K₂NaAlO₃ (potassium sodium aluminum oxide) in Cmme, at 300 K / r2SCAN / κ_L,a 5.5 W/(m K) / κ_lat (b axis) 2.8 W/(m K) / κ_L,c 2.8 W/(m K)
Ni2PdTiO6 in R3, at 600 K / r²SCAN+U / lattice thermal conductivity 6.7 W/(m K) / phonon thermal conductivity of the isotopically pure crystal 6.7 W/(m K) / κ_lat (grain size 100 nm) 4.8 W/(m K) / thermal diffusivity of the lattice 1.8 mm²/s / ρc_v 3.78 MJ/(m³ K) / heat-capacity-weighted anharmonic phonon linewidth as a percentage of frequency 3.4
Ba₂Mg₂CuP₃ (barium magnesium copper phosphide) in P6₃/mmc, at 600 K / r2SCAN / lattice thermal conductivity 1.4 W/(m K) / phonon thermal conductivity of the isotopically pure crystal 1.4 W/(m K) / κ_lat (grain size 100 nm) 1.2 W/(m K) / thermal diffusivity of the lattice 0.84 mm²/s / ρc_v 1.66 MJ/(m³ K) / heat-capacity-weighted anharmonic phonon linewidth as a percentage of frequency 5.2
CuMg₂InS₄ (copper magnesium indium sulfide) in I4̄2m, at 300 K / r2SCAN / lattice thermal conductivity 8.2 W/(m K) / phonon thermal conductivity of the isotopically pure crystal 8.3 W/(m K) / κ_lat (grain size 100 nm) 4.0 W/(m K) / thermal diffusivity of the lattice 4.9 mm²/s / ρc_v 1.69 MJ/(m³ K) / heat-capacity-weighted anharmonic phonon linewidth as a percentage of frequency 2.4
NaCe₃GeS₇ in P6₃, at 600 K / r2SCAN / κ_L,a 0.96 W/(m K) / κ_lat (b axis) 0.96 W/(m K) / κ_L,c 1.3 W/(m K)
TiTaO₄ (titanium tantalum oxide) in I4₁md, at 300 K / r²SCAN+U / κ_L,a 10 W/(m K) / κ_lat (b axis) 10 W/(m K) / κ_L,c 9.1 W/(m K)
BaNd₂CoS₅ (barium neodymium cobalt sulfide) in I4/mcm, at 300 K / r2SCAN / lattice thermal conductivity 1.6 W/(m K) / phonon thermal conductivity of the isotopically pure crystal 1.6 W/(m K) / κ_lat (grain size 100 nm) 1.2 W/(m K) / thermal diffusivity of the lattice 0.93 mm²/s / ρc_v 1.66 MJ/(m³ K) / heat-capacity-weighted anharmonic phonon linewidth as a percentage of frequency 3.1
Mg₂Rh₃O₈ (magnesium rhodium oxide) in C2/m, at 600 K / r2SCAN / κ_L,a 3.1 W/(m K) / κ_lat (b axis) 5.3 W/(m K) / κ_L,c 6.0 W/(m K)
Y₆WO₁₂ (yttrium tungsten oxide) in R3̄, at 300 K / r2SCAN / κ_L,a 4.1 W/(m K) / κ_lat (b axis) 4.1 W/(m K) / κ_L,c 5.4 W/(m K)
ZrRhBi in F-43m, at 600 K / r2SCAN / lattice thermal conductivity 6.1 W/(m K) / phonon thermal conductivity of the isotopically pure crystal 6.2 W/(m K) / κ_lat (grain size 100 nm) 3.9 W/(m K) / thermal diffusivity of the lattice 3.3 mm²/s / ρc_v 1.87 MJ/(m³ K) / heat-capacity-weighted anharmonic phonon linewidth as a percentage of frequency 1.2
orthorhombic GdF₃, at 600 K / r2SCAN / κ_L,a 2.4 W/(m K) / κ_lat (b axis) 2.4 W/(m K) / κ_L,c 1.8 W/(m K)
SrHfTe₃ (strontium hafnium telluride) in C2/m, at 600 K / r²SCAN+rVV10 / lattice thermal conductivity 0.89 W/(m K) / phonon thermal conductivity of the isotopically pure crystal 0.89 W/(m K) / κ_lat (grain size 100 nm) 0.74 W/(m K) / thermal diffusivity of the lattice 0.79 mm²/s / ρc_v 1.13 MJ/(m³ K) / heat-capacity-weighted anharmonic phonon linewidth as a percentage of frequency 5.1
Ba2SrIn2O6 in I4/mmm, at 300 K / r2SCAN / κ_L,a 2.6 W/(m K) / κ_lat (b axis) 2.6 W/(m K) / κ_L,c 1.5 W/(m K)
CsNbO3 in P21/c, at 600 K / r2SCAN / lattice thermal conductivity 0.67 W/(m K) / phonon thermal conductivity of the isotopically pure crystal 0.67 W/(m K) / κ_lat (grain size 100 nm) 0.66 W/(m K) / thermal diffusivity of the lattice 0.33 mm²/s / ρc_v 2.04 MJ/(m³ K) / heat-capacity-weighted anharmonic phonon linewidth as a percentage of frequency 7.5
Y₃BiS₆ (yttrium bismuth sulfide) in R3̄, at 600 K / r²SCAN+rVV10 / κ_L,a 1.7 W/(m K) / κ_lat (b axis) 1.7 W/(m K) / κ_L,c 1.7 W/(m K)
AgGaAl₄S₈ (silver gallium aluminum sulfide) in P4̄2m, at 600 K / r2SCAN / κ_L,a 2.3 W/(m K) / κ_lat (b axis) 2.3 W/(m K) / κ_L,c 0.47 W/(m K)
Na₂GeO₃ in Cmc2₁, at 600 K / r2SCAN / lattice thermal conductivity 2.6 W/(m K) / phonon thermal conductivity of the isotopically pure crystal 2.6 W/(m K) / κ_lat (grain size 100 nm) 2.2 W/(m K) / thermal diffusivity of the lattice 0.92 mm²/s / ρc_v 2.80 MJ/(m³ K) / heat-capacity-weighted anharmonic phonon linewidth as a percentage of frequency 6.3
Nb₂Co₂AlSb (niobium cobalt aluminum antimonide) in I4̄2d, at 300 K / r2SCAN / κ_L,a 17 W/(m K) / κ_lat (b axis) 17 W/(m K) / κ_L,c 15 W/(m K)
AgGaSeS in Cc, at 300 K / r2SCAN / κ_L,a 0.76 W/(m K) / κ_lat (b axis) 0.68 W/(m K) / κ_L,c 0.80 W/(m K)
orthorhombic SiP, at 300 K / r²SCAN+rVV10 / lattice thermal conductivity 42 W/(m K) / phonon thermal conductivity of the isotopically pure crystal 43 W/(m K) / κ_lat (grain size 100 nm) 14 W/(m K) / thermal diffusivity of the lattice 26 mm²/s / ρc_v 1.60 MJ/(m³ K) / heat-capacity-weighted anharmonic phonon linewidth as a percentage of frequency 0.36
MoN₂ (molybdenum nitride) in P6₃/mmc, at 300 K / r2SCAN / lattice thermal conductivity 130 W/(m K) / phonon thermal conductivity of the isotopically pure crystal 180 W/(m K) / κ_lat (grain size 100 nm) 44 W/(m K) / thermal diffusivity of the lattice 50 mm²/s / ρc_v 2.61 MJ/(m³ K) / heat-capacity-weighted anharmonic phonon linewidth as a percentage of frequency 0.22
Ba3SnP3 in P21/c, at 300 K / r²SCAN+rVV10 / κ_L,a 0.70 W/(m K) / κ_lat (b axis) 0.69 W/(m K) / κ_L,c 0.90 W/(m K)
FeS (iron sulfide) in Cmme, at 300 K / r²SCAN+rVV10 / κ_L,a 20 W/(m K) / κ_lat (b axis) 22 W/(m K) / κ_L,c 2.7 W/(m K) [experiment: FeS (phase not stated): thermal conductivity 1.05 W/(m K)]
ZnO (zinc oxide) in P3m1, at 300 K / r2SCAN / lattice thermal conductivity 36 W/(m K) / phonon thermal conductivity of the isotopically pure crystal 39 W/(m K) / κ_lat (grain size 100 nm) 17 W/(m K) / thermal diffusivity of the lattice 13 mm²/s / ρc_v 2.81 MJ/(m³ K) / heat-capacity-weighted anharmonic phonon linewidth as a percentage of frequency 0.75 [experiment: ZnO (hexagonal, P63mc): thermal conductivity 54 W/(m K) (300 K, mean over crystal axes)]
CeScS3 in Pnma, at 600 K / r2SCAN / κ_L,a 1.3 W/(m K) / κ_lat (b axis) 1.2 W/(m K) / κ_L,c 1.1 W/(m K)
CsCoCl₃ (cesium cobalt chloride) in P6₃/mmc, at 300 K / r²SCAN+U+rVV10 / lattice thermal conductivity 1.6 W/(m K) / phonon thermal conductivity of the isotopically pure crystal 1.7 W/(m K) / κ_lat (grain size 100 nm) 1.4 W/(m K) / thermal diffusivity of the lattice 1.1 mm²/s / ρc_v 1.50 MJ/(m³ K) / heat-capacity-weighted anharmonic phonon linewidth as a percentage of frequency 4.5
Li₃LaBi₂ intermetallic in P3̄m1, at 300 K / r2SCAN / lattice thermal conductivity 3.6 W/(m K) / phonon thermal conductivity of the isotopically pure crystal 3.6 W/(m K) / κ_lat (grain size 100 nm) 2.5 W/(m K) / thermal diffusivity of the lattice 2.3 mm²/s / ρc_v 1.56 MJ/(m³ K) / heat-capacity-weighted anharmonic phonon linewidth as a percentage of frequency 2.4
ordered In₀.₂₅Al₀.₇₅BO₃ in R32, at 300 K / r2SCAN / lattice thermal conductivity 10 W/(m K) / phonon thermal conductivity of the isotopically pure crystal 10 W/(m K) / κ_lat (grain size 100 nm) 6.8 W/(m K) / thermal diffusivity of the lattice 3.7 mm²/s / ρc_v 2.74 MJ/(m³ K) / heat-capacity-weighted anharmonic phonon linewidth as a percentage of frequency 1.1
Ti₅Ge₄ (titanium germanide) in Pnma, at 600 K / r2SCAN (remark: metallic, and in good metals electrons carry most of the heat; by PBEsol, their part is 6.9 W/(m K) at 300 K; the lattice part leaves out scattering by electrons, so may be too high) / κ_L,a 2.9 W/(m K) / κ_lat (b axis) 2.5 W/(m K) / κ_L,c 2.8 W/(m K)
TaRh2 in Pnma, at 600 K / r2SCAN (remark: metallic, and in good metals electrons carry most of the heat; the lattice part leaves out scattering by electrons, so may be too high) / lattice thermal conductivity 2.0 W/(m K) / phonon thermal conductivity of the isotopically pure crystal 2.0 W/(m K) / κ_lat (grain size 100 nm) 1.8 W/(m K) / thermal diffusivity of the lattice 0.75 mm²/s / ρc_v 2.71 MJ/(m³ K) / heat-capacity-weighted anharmonic phonon linewidth as a percentage of frequency 2.7
AgCrTeO6 in Cc, at 300 K / r2SCAN / lattice thermal conductivity 5.9 W/(m K) / phonon thermal conductivity of the isotopically pure crystal 6.0 W/(m K) / κ_lat (grain size 100 nm) 4.2 W/(m K) / thermal diffusivity of the lattice 2.3 mm²/s / ρc_v 2.58 MJ/(m³ K) / heat-capacity-weighted anharmonic phonon linewidth as a percentage of frequency 1.5
RhSb2 in P21/c, at 300 K / r2SCAN / κ_L,a 16 W/(m K) / κ_lat (b axis) 18 W/(m K) / κ_L,c 17 W/(m K)